At the transition-state theory on r2SCAN+rVV10 level, the reaction O-Hf(NEt2)3* + H2O → O-Hf(NEt2)2(OH)* + HNEt2 (co-reactant's ligand exchange; following O-H* + Hf(NEt2)4 → O-Hf(NEt2)3* + HNEt2; the grafted Hf is bonded to two O of the surface) on m-HfO2(-111) surface with mixed hydroxylation, 2.3 bridging and 2.3 terminal OH per nm² (1.31 nm² cell) (remark: this method missed its lab check on barriers; a higher saddle may lie on the way; the barrier may be largely the molecule's release from another site) shows a log₁₀ of the rate of crossing the barrier from the gas, per free site, in s⁻¹, at p = 1 Torr and T = 300 °C of -1.4, a log₁₀ of the rate of crossing the barrier from the gas, per free site, in s⁻¹, at p = 1 Torr and T = 400 °C of -0.9, a log10 of the surface reaction rate constant in s⁻¹, starting from the adsorbed state, at 100 °C of -8.8, a log10 of the surface reaction rate constant in s⁻¹, starting from the adsorbed state, at 200 °C of -4.2, a log10 of the surface reaction rate constant in s⁻¹, starting from the adsorbed state, at 300 °C of -1.2 and a log10 of the surface reaction rate constant in s⁻¹, starting from the adsorbed state, at 400 °C of 0.8. At the transition-state theory on ωB97M-V//r2SCAN+rVV10 level, the reaction SiH4(g) + H* → SiH3* + H2(g) (exchange with a surface group; the molecule's Si atom gives one of its own H atoms to the leaving group, and takes the surface's) at a surface Si atom on H-terminated Si(001)-(2×1) under −3.0% in-plane strain (2.22 nm² cell) (remark: not checked against measurements) shows a log₁₀ of the rate of crossing the barrier from the gas, per free site, in s⁻¹, at p = 1 Torr and T = 400 °C of -11.8, a log₁₀ of the rate of crossing the barrier from the gas, per free site, in s⁻¹, at p = 1 Torr and T = 600 °C of -7.7, a log₁₀ of the rate of crossing the barrier from the gas, per free site, in s⁻¹, at p = 1 Torr and T = 800 °C of -5.1 and a log₁₀ of the rate of crossing the barrier from the gas, per free site, in s⁻¹, at p = 1 Torr and T = 1000 °C of -3.3. According to transition-state theory on r2SCAN+rVV10, the reaction N-H* + SiI4 → N-SiI3* + HI (first ligand exchange) on β-Si3N4(0001) with 6.0 surface NH2 and 6.0 surface NH species per square nanometre (1.50 nm² cell) (remark: this method missed its lab check on barriers; a lower path may exist) has a log₁₀ of the rate of crossing the barrier from the gas, per free site, in s⁻¹, at p = 1 Torr and T = 100 °C of -8.8, a log₁₀ of the rate of crossing the barrier from the gas, per free site, in s⁻¹, at p = 1 Torr and T = 200 °C of -7.1, a log₁₀ of the rate of crossing the barrier from the gas, per free site, in s⁻¹, at p = 1 Torr and T = 300 °C of -6.0, a log₁₀ of the rate of crossing the barrier from the gas, per free site, in s⁻¹, at p = 1 Torr and T = 400 °C of -5.2, a log10 of the surface reaction rate constant in s⁻¹, starting from the adsorbed state, at 100 °C of -2.2 and a log10 of the surface reaction rate constant in s⁻¹, starting from the adsorbed state, at 200 °C of 0.8. At the transition-state theory on HSE06-D3(BJ)//r2SCAN+rVV10 level, the etch step (*O)SiF3 + CHF3(g) → *OCHF2 + SiF4(g) (CHF3 breaking the last Si-O back bond; once the site has reacted with 2 HF) on α-cristobalite SiO2(101) with 4.9 F per nm² (1.63 nm² cell) (remark: r2SCAN+rVV10 missed its lab check on barriers) shows a base-10 logarithm of the reaction rate in s⁻¹ per unoccupied site, starting from the gaseous reactant at 1 Torr and 25 °C of -43.8, a base-10 logarithm of the reaction rate in s⁻¹ per unoccupied site, starting from the gaseous reactant at 1 Torr and 250 °C of -24.7, a base-10 logarithm of the reaction rate in s⁻¹ per unoccupied site, starting from the gaseous reactant at 1 Torr and 600 °C of -14.3 and a log10 k (k in s⁻¹, reaction from the adsorbed state, 25 °C) of -35.1. According to transition-state theory on RPBE//r2SCAN+rVV10, the reaction SiCl4(g) → SiCl3* + Cl* (dissociative adsorption) at the two atoms of one dimer (bare Ge and bare Ge) on otherwise H-covered Ge(001) with a (2×1) reconstruction (2.56 nm² cell) (remark: r2SCAN+rVV10 missed its lab check on barriers) has a log₁₀ of the rate of crossing the barrier from the gas, per free site, in s⁻¹, at p = 1 Torr and T = 300 °C of -6.7, a log₁₀ of the rate of crossing the barrier from the gas, per free site, in s⁻¹, at p = 1 Torr and T = 400 °C of -5.5 and a log₁₀ of the rate of crossing the barrier from the gas, per free site, in s⁻¹, at p = 1 Torr and T = 500 °C of -4.5. At the transition-state theory on rev-vdW-DF2//r2SCAN+rVV10 level, the etch step F2(g) → F (near the surface, with no covalent bond to it) + F (on its neighbour Si), with the surface's C-Si parted (the first reaction of F2 near the C-Si back bond of (*Si)3CF) on 4H-SiC(000-1), with one F on each top C atom (0.98 nm² cell) (remark: r2SCAN+rVV10 missed its lab check on barriers; another bond may react more easily; on the hexagonally stacked one of this polytype's two terraces) shows a log10 of the rate per vacant site in s⁻¹ for barrier crossing from the gas phase, 1 Torr and 25 °C of -13.0, a log10 of the rate per vacant site in s⁻¹ for barrier crossing from the gas phase, 1 Torr and 250 °C of -6.4 and a log10 of the rate per vacant site in s⁻¹ for barrier crossing from the gas phase, 1 Torr and 600 °C of -2.7. According to transition-state theory on ωB97M-V//r2SCAN+rVV10, the reaction O-HfCl3* + H2O → O-HfCl2(OH)* + HCl (co-reactant's ligand exchange; following O-H* + HfCl4 → O-HfCl3* + HCl; the grafted Hf is bonded to one O and two OH of the surface) on hydroxyl-terminated hexagonal La2O3(0001) with a surface OH density of 10.0 nm⁻² (1.20 nm² cell) (remark: r2SCAN+rVV10 missed its lab check on barriers; a higher saddle may lie on the way; a lower path may exist; the barrier may be largely the molecule's release from another site) has a log₁₀ of the rate of crossing the barrier from the gas, per free site, in s⁻¹, at p = 1 Torr and T = 200 °C of -8.7, a log₁₀ of the rate of crossing the barrier from the gas, per free site, in s⁻¹, at p = 1 Torr and T = 300 °C of -6.9, a log₁₀ of the rate of crossing the barrier from the gas, per free site, in s⁻¹, at p = 1 Torr and T = 400 °C of -5.7, a log10 of the surface reaction rate constant in s⁻¹, starting from the adsorbed state, at 100 °C of -11.7, a log10 of the surface reaction rate constant in s⁻¹, starting from the adsorbed state, at 200 °C of -6.6 and a log10 of the surface reaction rate constant in s⁻¹, starting from the adsorbed state, at 300 °C of -3.4. According to transition-state theory on RPBE//r2SCAN+rVV10, the ligand transfer F* + AlCl(CH3)2 → CH3* + AlFCl(CH3), which hands CH3 to a top Hf atom (originally bonded to 6 F) on HfF4 (100) surface (1.52 nm² cell) (remark: r2SCAN+rVV10 missed its lab check on barriers; a higher saddle may lie on the way; a lower path may exist; the barrier may be largely the molecule's release from another site; the products lie above the transition state) has a log10 of the rate per vacant site in s⁻¹ for barrier crossing from the gas phase, 1 Torr and 250 °C of -10.6, a log10 of the rate per vacant site in s⁻¹ for barrier crossing from the gas phase, 1 Torr and 350 °C of -9.1, a log10 of the surface reaction rate constant in s⁻¹ at 150 °C, from the adsorbed state of -1.8, a log10 of the surface reaction rate constant in s⁻¹ at 250 °C, from the adsorbed state of 0.8 and a log10 of the surface reaction rate constant in s⁻¹ at 350 °C, from the adsorbed state of 2.6. At the transition-state theory on r2SCAN+rVV10 level, the ligand transfer F* + SiCl2(CH3)2 → Cl* + SiFCl(CH3)2, which hands Cl to a top Sn atom (originally bonded to 6 F) on SnF4 (001) surface (1.65 nm² cell) (remark: this method missed its lab check on barriers; a higher saddle may lie on the way) shows a log10 of the rate per vacant site in s⁻¹ for barrier crossing from the gas phase, 1 Torr and 150 °C of -5.2, a log10 of the rate per vacant site in s⁻¹ for barrier crossing from the gas phase, 1 Torr and 250 °C of -4.3, a log10 of the rate per vacant site in s⁻¹ for barrier crossing from the gas phase, 1 Torr and 350 °C of -3.6, a log10 of the surface reaction rate constant in s⁻¹ at 150 °C, from the adsorbed state of 4.1, a log10 of the surface reaction rate constant in s⁻¹ at 250 °C, from the adsorbed state of 5.8 and a log10 of the surface reaction rate constant in s⁻¹ at 350 °C, from the adsorbed state of 6.9. According to transition-state theory on RPBE//r2SCAN+rVV10, the reaction O-InMe(dmp)* + H2O → O-In(OH)(dmp)* + CH4 (co-reactant's ligand exchange; following O-H* + InMe2(dmp) → O-InMe(dmp)* + CH4; the grafted In is bonded to two O of the surface; dmp = 3-dimethylaminopropyl) on a-InGaZnO4 (6.9 OH/nm²) (1.16 nm² cell) (remark: r2SCAN+rVV10 missed its lab check on barriers; one patch of a glass that a learned potential made; the barrier may be largely the molecule's release from another site) has a base-10 logarithm of the forward reaction rate (s⁻¹ per vacant site) for the gaseous reactant at 1 Torr and 100 °C of -10.4, a base-10 logarithm of the forward reaction rate (s⁻¹ per vacant site) for the gaseous reactant at 1 Torr and 200 °C of -7.7, a base-10 logarithm of the forward reaction rate (s⁻¹ per vacant site) for the gaseous reactant at 1 Torr and 300 °C of -5.9 and a base-10 logarithm of the forward reaction rate (s⁻¹ per vacant site) for the gaseous reactant at 1 Torr and 400 °C of -4.7. According to transition-state theory on r2SCAN+rVV10, the etch step (*Ge)(*Si)GeCl2 + Cl2(g) → (*Si)GeCl3 + *GeCl (Cl2 breaking the Ge-Ge back bond; once the site has reacted with 1 Cl2) on Cl/Si0.5Ge0.5(100)-(2×1) at a coverage of one Cl on each dimer atom (at the Ge that starts bonded to Cl at 2.18, Cl at 2.27, Si at 2.44 and Ge at 2.52 Å, whose 2.52 Å bond breaks, 1.22 nm² cell) (remark: this method missed its lab check on barriers; a lower path may exist; includes the strain of a crowded layer; one random arrangement of the alloy) has a base-10 logarithm of the reaction rate in s⁻¹ per unoccupied site, starting from the gaseous reactant at 1 Torr and 25 °C of -4.1, a base-10 logarithm of the reaction rate in s⁻¹ per unoccupied site, starting from the gaseous reactant at 1 Torr and 250 °C of -1.2 and a base-10 logarithm of the reaction rate in s⁻¹ per unoccupied site, starting from the gaseous reactant at 1 Torr and 600 °C of 0.4. At the transition-state theory on HSE06-D3(BJ)//r2SCAN+rVV10 level, the ligand transfer F* + TiCl4 → Cl* + TiFCl3, which hands Cl to a top Zr atom (originally bonded to 6 F) on ZrF4 (β polymorph), (100) surface (1.54 nm² cell) (remark: r2SCAN+rVV10 missed its lab check on barriers; a higher saddle may lie on the way; a lower path may exist; the products lie above the transition state; the saddle may be that of another motion) shows a log10 of the rate per vacant site in s⁻¹ for barrier crossing from the gas phase, 1 Torr and 250 °C of 4.0, a log10 of the rate per vacant site in s⁻¹ for barrier crossing from the gas phase, 1 Torr and 350 °C of 3.4, a log10 of the surface reaction rate constant in s⁻¹ at 150 °C, from the adsorbed state of 7.9, a log10 of the surface reaction rate constant in s⁻¹ at 250 °C, from the adsorbed state of 8.9 and a log10 of the surface reaction rate constant in s⁻¹ at 350 °C, from the adsorbed state of 9.5. According to transition-state theory on HSE06-D3(BJ)//r2SCAN+rVV10, the ligand transfer O* + CF4 → O-CF3* + F*, which hands F to a top Mo atom (originally bonded to 6 O) on bare α-MoO3(010) (1.29 nm² cell) (remark: not checked against measurements; the slab may be too thin) has a log10 of the rate per vacant site in s⁻¹ for barrier crossing from the gas phase, 1 Torr and 150 °C of -39.7, a log10 of the rate per vacant site in s⁻¹ for barrier crossing from the gas phase, 1 Torr and 250 °C of -31.6 and a log10 of the rate per vacant site in s⁻¹ for barrier crossing from the gas phase, 1 Torr and 350 °C of -26.2. According to transition-state theory on HSE06-D3(BJ)//r2SCAN+rVV10, the reaction SiH4(g) → SiH3* + H* (dissociative adsorption) at the two atoms of one dimer (bare Ge and bare Ge) on clean Ge0.875Sn0.125(001)-2×1, strained to the lattice of Ge (−1.9%) (2.56 nm² cell) (remark: r2SCAN+rVV10 missed its lab check on barriers; one random arrangement of the alloy) has a log₁₀ of the rate of crossing the barrier from the gas, per free site, in s⁻¹, at p = 1 Torr and T = 300 °C of 0.9, a log₁₀ of the rate of crossing the barrier from the gas, per free site, in s⁻¹, at p = 1 Torr and T = 400 °C of 1.2, a log₁₀ of the rate of crossing the barrier from the gas, per free site, in s⁻¹, at p = 1 Torr and T = 500 °C of 1.5, a log10 of the surface reaction rate constant in s⁻¹, starting from the adsorbed state, at 300 °C of 6.5, a log10 of the surface reaction rate constant in s⁻¹, starting from the adsorbed state, at 400 °C of 7.3 and a log10 of the surface reaction rate constant in s⁻¹, starting from the adsorbed state, at 500 °C of 7.9. At the transition-state theory on RPBE//r2SCAN+rVV10 level, the etch step *Ge + *OH + HF(g) → *Ge-F + H2O(g) (HF turning OH into H2O; once the site has reacted with 1 HF) on bare r-GeO2(110) (r = rutile) (1.07 nm² cell) (remark: not checked against measurements; sensitive to the slab's thickness; the products lie above the transition state) shows a log10 of the rate per vacant site in s⁻¹ for barrier crossing from the gas phase, 1 Torr and 600 °C of 1.7. According to transition-state theory on RPBE//r2SCAN+rVV10, the reaction BH3(g) → BH2* + H* (dissociative adsorption; BH2 goes to the Ge atom and H to the Sn atom) at neighbouring atoms of two dimers in one row (bare Ge and bare Sn) on clean Ge(001)-(2×1) (2.56 nm² cell) (remark: r2SCAN+rVV10 missed its lab check on barriers; a higher saddle may lie on the way) has a log₁₀ of the rate of crossing the barrier from the gas, per free site, in s⁻¹, at p = 1 Torr and T = 300 °C of 1.1, a log₁₀ of the rate of crossing the barrier from the gas, per free site, in s⁻¹, at p = 1 Torr and T = 400 °C of 1.3, a log₁₀ of the rate of crossing the barrier from the gas, per free site, in s⁻¹, at p = 1 Torr and T = 500 °C of 1.5, a log10 of the surface reaction rate constant in s⁻¹, starting from the adsorbed state, at 300 °C of 4.8, a log10 of the surface reaction rate constant in s⁻¹, starting from the adsorbed state, at 400 °C of 6.1 and a log10 of the surface reaction rate constant in s⁻¹, starting from the adsorbed state, at 500 °C of 7.0.